First-principles data

Compound; Case; Method; Remark; Result
H-decorated O vacancy near the interface of amorphous SiO2 on amorphous InGaZnO4 (interface model 2); 0.5 Å into the amorphous InGaZnO4 from interface 2; HISS; "one site in one model; the defect moves or rebonds away from this site; a lower structure may be missing; the passivant doesn't stay bonded at the defect; includes a wider rearrangement of the stack; not checked against measurements"; "energy required to remove the H atom to a free atom, with the Fermi level at the VBM of amorphous InGaZnO4 5.52 eV; binding energy E_b referenced to an isolated H atom, positive for a bound state, for the Fermi level at the middle of the amorphous InGaZnO4 band gap 3.74 eV"
an O vacancy with added H near the interface of amorphous Al2O3 on amorphous InGaZnO4; 2.5 Å into the amorphous InGaZnO4 from interface 2; HISS; "one site in one model; a nearby site is lower; a lower state of another sort isn't counted; the passivant doesn't stay bonded at the defect; not checked against measurements"; energy required to remove the H atom to a free neutral atom at fixed defect charge +1 4.38 eV